* Ag5Al4 (Cmcm): r2SCAN net spin moment 0.0 μB/atom
* Li5SbO5 (#12): r2SCAN net spin moment 0.0 μB/atom
* HgSb2 (#164): r2SCAN net spin moment 0.0 μB/atom
* MoBe8Sn4Si3P16 (#82): HSEsol net spin moment 0.0 μB/atom
* K3Mg2F7 (#139): r2SCAN+rVV10 net spin moment 0.0 μB/atom
* AgAl2 (#140): r2SCAN net spin moment 0.0 μB/atom
* LiCuCl4 (#14): r2SCAN+rVV10 net spin moment 0.0 μB/atom
* Be2GeSiAs4 (#82): r2SCAN net spin moment 0.0 μB/atom
* Mn2Ni (#71): r2SCAN net spin moment 0.0 μB/atom
* cubic antiperovskite Ca3SnO: r2SCAN net spin moment 0.0 μB/atom
* AlSbSe3 (#36): r2SCAN+rVV10 net spin moment 0.0 μB/atom
* ReP3 (#62): r2SCAN+rVV10 net spin moment 0.0 μB/atom
* Ca4HgSe5 (#160): r2SCAN+rVV10 net spin moment 0.0 μB/atom
* α-CaAlF5 (C2/c): HSEsol net spin moment 0.0 μB/atom
* ScNi2Si2 (I4/mmm): r2SCAN net spin moment 0.0 μB/atom
* CuIn5S8 (P-42m): r2SCAN net spin moment 0.0 μB/atom
* Na3Mg2SbS6 (#12): r2SCAN+rVV10 net spin moment 0.0 μB/atom
* SrRh4As2 (P42/mnm): r2SCAN net spin moment 0.0 μB/atom
* Ti2AlO (#194): r2SCAN net spin moment 0.0 μB/atom
* Li2Cu3Ga (#166): r2SCAN net spin moment 0.0 μB/atom
* KGdS2 (#166): r2SCAN net spin moment 0.0 μB/atom
* Hf2Ag (#139): r2SCAN net spin moment 0.0 μB/atom
* Cu63Sb (#225): r2SCAN net spin moment 0.0 μB/atom
* Ag16Sn7TcTe8S16 (#42): r2SCAN+rVV10 net spin moment 0.0 μB/atom